Compound, Space group, Case, Functional, Remark, ΔEf [eV/atom]
cesium hexachloroantimonate(V) (CsSbCl₆), R-3m, -, PBEsol, -, -1.1
Ta₁₂Cu₃Ni, I4/mmm, -, LDA, doubtful: it includes the strain energy of another functional's geometry, 0.1
ScPtCuSn, F-43m, -, RPA@r²SCAN, -, -0.7
NiIrCu6, P4/mmm, -, PBEsol, -, 0.1
CdBiI, P2₁/m, -, rVV10, -, -0.4
CrBiS₂, C2/m, -, PBEsol, doubtful: it relaxed to a cell whose proportions differ from the given one's by over 8%, -0.6
Ag₈Ge, I4/mmm, -, PET-OMAD-S (machine-learned potential), -, 0.0
Sr₂SH₂, P-3m1, -, r²SCAN, -, -1.4
CdLa₂MnO₆, R3, R3 order with 57% unlike pairs, HSE06, -, -2.5
Sn₆H₁₂N₃OP, R3m, -, MS1, doubtful: it includes the strain energy of another functional's geometry, 0.2
MoPdNi₂Ge₂, P4mm, -, revTPSS, doubtful: it includes the strain energy of another functional's geometry, -0.3
In₃Ga₃P₂As₄, P3m1, -, PET-OMAD-S (machine-learned potential), -, -0.2
GaAl₂As₃, P3m1, -, rSCAN, -, -0.6
CaAl₂SnO₆, P-3m1, -, rev-vdW-DF2, -, -2.6
Na₂AgBiS₄, P2, -, PET-OMAD-S (machine-learned potential), -, -0.5
Ba₂Zn₂As₂O, I4/mmm, -, HSE06, doubtful: it includes the strain energy of another functional's geometry, -1.1